## Cs3Rb2I5 (space group C2/m), (100) surface, 7.6 Å film
mBEEF results
remark: doubtful: it includes the strain energy of another functional's geometry
surface formation energy: 0.3 J/m^2

## monoclinic PbMgKCs (space group P21/m), point defect Ba_Mg, 1/8 substitution
mTASK results
calculated highest occupied to lowest unoccupied eigenvalue gap: 0.000 eV

## tetragonal RbClF (100) (space group I4/mmm), 7.9 Å thick film
PBEsol results
calculated energy band gap: 2.0 eV

## monoclinic HgNaSe (space group C2/m), neutral point defect Xe_i, 24-atom cell, chemical potentials of the pure elements
TM results
remark: doubtful: it includes the strain energy of another functional's geometry
defect formation energy: 0.7 eV

## tetragonal Al2Ti2Hf (100) (space group P4/mbm), 3.7 Å thick film
HSE06 results
calculated energy band gap: 0.0 eV

## orthorhombic Ga3RhLa4 (space group Pmm2), neutral point defect V_Rh, 32-atom cell, chemical potentials of the pure elements
SevenNet-0 (machine-learned potential) results
defect formation energy: 1.8 eV

## rhombohedral TaAgCl6 (space group R-3)
HSE06 results
calculated largest energy gap near the Fermi level: 3.129 eV
calculated highest occupied to lowest unoccupied eigenvalue gap: 3.129 eV

## orthorhombic BiPbO2Cl (110) (space group Cmcm), 20.4 Å thick film
WC results
ionization energy: 5.4 eV

## monoclinic ZnPdLa3 (space group C2/m)
PBEsol results
Debye temperature (elastic): 155.7 K

## monoclinic Al2W12MoNb (space group C2/m)
r2SCAN results
density: 16.04 g cm⁻³
average nearest-neighbor distance: 2.710 Å
cell length a: 14.83 Å
unit-cell parameter b: 4.476 Å
cell length c: 7.756 Å
conventional unit cell angle β: 100.0 °

## Sc4MoAl3 (space group I4/mmm)
PBEsol results
formation enthalpy: -0.4 eV per atom

## CdSnO2 (space group Pm), neutral O vacancy (site 6 of 6), 24-atom cell
HSE06 results
calculated largest energy gap near the Fermi level: 0.830 eV
calculated highest occupied to lowest unoccupied eigenvalue gap: 0.830 eV